DFT results

LAK on r2SCAN geometries run on amorphous InGaZnO4 (a-InGaZnO4), In atom (bonded to 6 O; 3.86 Å from the defect) at an O vacancy holding one H (charge +1; as H on metal; the missing O was bonded to 2 Ga and 1 Zn; nearest metals Ga at 1.8 Å, Zn at 1.8 Å, Ga at 2.9 Å, Zn at 3.8 Å and Ga at 3.9 Å) (remark: such values missed their lab check, which had only other elements; a learned potential made the glass) finished: nuclear quadrupole interaction constant C_Q(¹¹⁵In) = 93 MHz
B2GP-PLYP-D3(BJ)//ωB97X-D3(BJ) run on gaseous TaOCl, name: chlorooxotantalum (remark: a ground state's spin is unsure; lacks the spin-orbit correction) finished: E(triplet) − E(singlet) = 0.03 eV
r2SCAN run on interstitial O in a metal/insulator/metal stack of amorphous HfO2 between W(110) electrodes, with 6.2 more O per nm², interface #2, 1.4 Å from the electrode's outermost atomic layer, 8.8×10¹³/cm² (remark: one site in one model; only its sign was checked against measurements) finished: ΔΦe, positive for increasing effective work function = 0.02 eV
HISS run on threefold-coordinated N with a dangling bond (bonded to two Al and one Ga) near Si3N4/Al0.25Ga0.75N interfaces on polar Al0.25Ga0.75N faces, 0.8 Å into the Al0.25Ga0.75N from interface 2, the N face, (000-1), of Al0.25Ga0.75N against Si3N4, total charge 0, reaction: N-H + H′2 → N-H′ + HH′ (remark: one path at one site in one model; an end point may not be fully relaxed; the path dips below its end; not checked against measurements) finished: ΔE_rxn = 0.00 eV
CCSD(T)//PBE0-D3(BJ) run on the gas-phase reaction Sr(OEt)2 → Sr(OH)(OEt) + C2H4 (remark: not checked against measurements) finished: one-step activation enthalpy at 298 K = 251.5 kJ/mol
r2SCAN+rVV10 run on hydroxylated α-Al2O3(0001) with a bridging OH density of 15.3 nm⁻², band of the bend of OH bonded to two Al and Mo (mixed with the bend of OH bonded to two Al; the 4th highest in wavenumber of 4 such; one mode per cell) at the reacting site after the step O-H* + MoOCl4 → O-MoOCl3* + HCl, in-plane cell area of 1.4 nm² (remark: such values missed their lab check in r2SCAN+rVV10; the product may have lower forms; less sure, as it couples to atoms that were held) finished: harmonic normal-mode frequency = 793 cm-1
binary-encounter-Bethe (BEB) theory on Hartree-Fock orbitals with an ωB97M-V threshold run on gaseous GeMe3, name: trimethylgermanium (remark: not checked against measurements) finished: Maxwellian EII rate coefficient at kT_e = 2 eV = 6.9e-16 m³/s, Maxwellian EII rate coefficient at kT_e = 3 eV = 3.9e-15 m³/s, Maxwellian EII rate coefficient at kT_e = 5 eV = 2.1e-14 m³/s, Maxwellian EII rate coefficient at kT_e = 10 eV = 9.6e-14 m³/s
r2SCAN run on Ti doping on the Al site in an amorphous Al2O3 capacitor stack with Mo(110) electrodes on both sides, 2.6 Å off the electrode's outermost plane at interface 1, site: 4 O, 8.9×10¹³ per cm² (remark: one site in one model) finished: number of electrons donated to the metal gate by the defect, Bader partitioning = 0.34, shortest bond length of the Ti atom, to O = 1.82 Å, QTAIM atomic charge of Ti = 2.04 e
scalar-relativistic r2SCAN run on Sr–Hg pair (neutral atoms, isolated), lowest state identified, spin-unrestricted SCF finished: Nα − Nβ at R = 2.4 Å = 2, Nα − Nβ at R = 2.6 Å = 0.00, Nα − Nβ at R = 2.8 Å = 0.00, Nα − Nβ at R = 3 Å = 0.00, Nα − Nβ at R = 3.25 Å = 0.00, Nα − Nβ at R = 3.5 Å = 0.00
PBEsol run on Cl substituting for Si at the coincidence interface of C54 TiSi2(001) with Ru(0001), one solute atom per 0.79 nm², matched at 1:3 surface cells, rotated by 29.9°, Ru strained by 2% and 1.4%, with a the shortest axis and c the longest (remark: not checked against measurements; an idealized interface, with no sites tried inside the Ru) finished: minimum segregation energy over all sites, relative to a substitutional site in bulk TiSi2 (negative if bound) = -0.24 eV
PBEsol + defect scattering theory run on cubic ruthenium monosilicide (RuSi) [Pm-3m], off-center substitutional Cl at the Ru site (remark: not checked against measurements) finished: residual resistivity per atomic percent in the dilute limit = 23.2 μΩ cm per at.%
r2SCAN on HSE06 geometries run on low quartz (silica), C replacing O adjacent to B replacing Si, charge -1, spin 1, about C1 symmetry, nucleus: B with 3 O at 1.47 Å and 1 C at 1.59 Å, part of the defect, 1.59 Å from the atom with the most spin (remark: in a test radical the isotropic part was over 25% off the all-electron value) finished: ¹¹B Fermi contact term A_iso = -24.0 MHz, dipolar hyperfine coupling T of ¹¹B (A∥ = a_iso + 2T) = 1.92 MHz
PBEsol run on orthorhombic Na2Tl [C2221, orthorhombic], structure optimized with r2SCAN, axes chosen so that b > c > a finished: a-axis ρ₀λ figure of merit in the constant-mean-free-path approximation = 106 ×10⁻¹⁶ Ω m², ρ₀λ product along b (constant mean free path approximation) = 120 ×10⁻¹⁶ Ω m², resistivity–mean free path product for transport along c, constant-λ approximation = 115 ×10⁻¹⁶ Ω m², ρλ product (constant mean free path, from the direction-averaged conductivity) = 113 ×10⁻¹⁶ Ω m²
transition-state theory on rev-vdW-DF2//r2SCAN+rVV10 run on bare (110) face of tungsten, reaction HfCp(NMe2)3 → Hf(C5H5)(NMe2)2* + NMe2* (HfCp(NMe2)3 = (cyclopentadienyl)tris(dimethylamido)hafnium) at a full inhibitor layer of iodoethane (bound by EtI → C2H4* + I* + ½ H2; 2.7 per nm²), at a gas pressure of 10 Pa, in a 1.48 nm² simulation cell (remark: not checked against measurements; the inhibitors move aside, over an unknown barrier; with estimated vibrations) finished: log10 of the site-normalized net reaction rate in s⁻¹ at 150 °C, with competing channels neglected = -25.7, log10 of the site-normalized net reaction rate in s⁻¹ at 250 °C, with competing channels neglected = -22.1, log10 of the site-normalized net reaction rate in s⁻¹ at 350 °C, with competing channels neglected = -19.7
r2SCAN+rVV10 run on a single Ru adatom on Cu(100) with Ti in a quarter of its top layer (remark: this method missed its lab check on metal adatoms; the adatom is metastable, as it's lower once it enters or rearranges the surface; the added element's arrangement is assumed) finished: ΔE_ads from the free atom (negative = exothermic) = -5.669 eV
r2SCAN run on monoclinic zirconia [P21/c, monoclinic], H interstitial adjacent to Al replacing Zr, lowest-energy structure taken separately for each charge (remark: not checked against measurements) finished: lowest principal value of the force dipole tensor at defect charge q = 0 (positive when it dilates the crystal) = -11.6 eV, middle principal value of the elastic dipole tensor Pij at q = 0 (positive = expands the crystal) = -3.4 eV, P1 in the 0 charge state (elastic dipole principal values ordered P1 ≥ P2 ≥ P3, positive for dilatation of the crystal) = 2.6 eV
ωB97M-V//ωB97X-D3(BJ) run on gas-phase dissociation Ru(allyl)2(CO) → Ru(allyl)2 + CO (remark: not checked against measurements; far from the other functionals; a ground state's spin is unsure) finished: 0 K bond dissociation energy = 1.70 eV
HSE06 run on oxygen interstitial defect in a-In-Zn-O, In/Zn = 1/5, at a site where it rests at charge 0 as a peroxide ion, with O bonded to Zn at 1.99 Å, In at 2.21 Å, and O bonded to Zn at 2.03 Å, In at 2.20 Å, In at 2.47 Å (remark: a learned potential made the glass; not checked against measurements, and a related check on crystals missed; a single hole may be bound too weakly; one site in one model; includes a lasting rearrangement of the glass) finished: effective correlation energy U_eff = -0.88 eV
B2GP-PLYP-D3(BJ)//ωB97X-D3(BJ) run on reaction RuO2I2(g) + e⁻ → RuO2I⁺(g) + I(g) + 2e⁻ (remark: not checked against measurements; includes a large, rough spin-orbit shift; a ground state's spin is unsure) finished: 0 K thermochemical threshold energy = 11.61 eV
PBE0-D3(BJ)//ωB97X-D3(BJ) run on reaction HfCl2(OH)(g) + e⁻ → HfCl(OH)(g) + Cl⁻(g) (remark: not checked against measurements; the spin-orbit correction may lower a closed shell slightly too much) finished: 0 K thermochemical threshold energy = 1.79 eV
rev-vdW-DF2//r2SCAN+rVV10 run on fluorinated (-111) surface of monoclinic HfO2 with 18.3 F atoms per nm², reaction Hf* + 4 F* + Hhfac(g) → Hf vacancy + HfF3(hfac)(g) + HF(g) at a top Hf atom (originally bonded to already come out onto the surface, 6.3 Å from its site, and has 6 F), surface: rebuilt, cell area: 1.31 nm² (remark: r2SCAN+rVV10 missed its lab check on which materials etch; the surface has many rebuilt forms, and lower ones may exist; the surface is metastable, as it has a lower form) finished: overall ΔE per removed atom = 2.23 eV
spin-polarized r2SCAN+rVV10 on geometries relaxed without spin run on a shorted capacitor of tetragonal (P4mm) BaTiO3 (001) between O-ended RuO2(110) electrodes, 11 cation planes thick, ending in TiO2, rutile RuO2 strained to fit the film, abrupt single-domain model (remark: the same calculation in r2SCAN+rVV10 missed its lab check; sensitive to spin; includes any change in the interface's bonding) finished: change in the interfacial barrier EC − EF on ferroelectric switching (P away from minus toward the electrode) = 0.04 eV
B2GP-PLYP-D3(BJ)//ωB97X-D3(BJ) run on gas-phase dissociation OMCTS → C7H21O4Si4 (SMILES C[Si]1O[Si](C)(C)O[Si](C)(C)O[Si](C)(C)O1) + CH3, parent molecule: octamethylcyclotetrasiloxane (remark: not checked against measurements) finished: 0 K bond dissociation energy = 4.02 eV
DD-RSH-CAM run on cubic Sc2O3 [Ia-3], As on O's site finished: nearest-neighbour distance dNN of As (neighbour: O), charge +5 = 1.73 Å, Δr(As) from the lattice site, q = +5 = 1.64 Å, nearest-neighbour distance dNN of As (neighbour: O), charge +4 = 1.74 Å, Δr(As) from the lattice site, q = +4 = 1.78 Å, nearest-neighbour distance dNN of As (neighbour: O), charge +3 = 1.81 Å, Δr(As) from the lattice site, q = +3 = 1.76 Å